Computed values

Calculations on Ga4NiPtSc2 [Amm2, No. 38] with r2SCAN yield an imaginary dielectric function ε2 (interband only) at 3 eV of 13 and an imaginary dielectric function ε2 (interband only) at 5 eV of 9.5.
With r2SCAN, we obtain for KLi6O6Zr [R-3m, No. 166] an imaginary dielectric function ε2 (interband only) at 0.5 eV of 14, an imaginary dielectric function ε2 (interband only) at 0.75 eV of 4.7, an imaginary dielectric function ε2 (interband only) at 1 eV of 1.3, an imaginary dielectric function ε2 (interband only) at 1.25 eV of 0.87, an imaginary dielectric function ε2 (interband only) at 1.5 eV of 0.56 and an imaginary dielectric function ε2 (interband only) at 2 eV of 0.32.
Calculations on BaSrPtGa [R3m] with r²SCAN+rVV10 yield an imaginary dielectric function ε2 (interband only) at 3 eV of 3.0 and an imaginary dielectric function ε2 (interband only) at 5 eV of 3.2.
Calculations on B4HfTa2Ti [Pmm2, No. 25] with r2SCAN yield an imaginary dielectric function ε2 (interband only) at 3 eV of 15 and an imaginary dielectric function ε2 (interband only) at 5 eV of 11.